crystal; case; theory; remark; lower bound on the base-10 logarithm of the uptake rate on Mo(110) relative to SiO2 at 150 °C; lower bound on the base-10 logarithm of the uptake rate on Mo(110) relative to SiO2 at 250 °C; lower bound on the base-10 logarithm of the uptake rate on Mo(110) relative to SiO2 at 350 °C; upper end of the range of log10(rate on Mo(110) / rate on SiO2) for uptake at 150 °C; upper end of the range of log10(rate on Mo(110) / rate on SiO2) for uptake at 250 °C; upper end of the range of log10(rate on Mo(110) / rate on SiO2) for uptake at 350 °C
clean Mo(110) vs. amorphous SiO2 with 4.1 OH/nm²; "initial uptake of bis(ethylbenzene)molybdenum after the inhibitor aniline (100 Pa; a layer with a one-molecule gap in each cell wherever it stays), precursor at 10 Pa"; transition-state theory on rev-vdW-DF2//r²SCAN+rVV10 (no better than guessing on published processes); "this method missed its lab check on sticking probabilities; first steps on ideal surfaces, not a film's selectivity; one patch of a glass that a learned potential made; the limits are for a further step that takes 1 s or no time; the slab has a lower form; this approach missed its lab check on selectivity; uptake on Mo(110) may be too high; uptake on SiO2 is rough"; 6.5; 6.4; 6.3; 8.9; 10.9; 12.3